Task: estimate the r2SCAN+U result for Ni3VO4(AsO4) (space group C2/m).
Answer: average frequency weighted by the Ni partial VDOS 223 cm^-1, average frequency weighted by the V partial VDOS 411 cm^-1, average frequency weighted by the As partial VDOS 328 cm^-1 and average frequency weighted by the O partial VDOS 469 cm^-1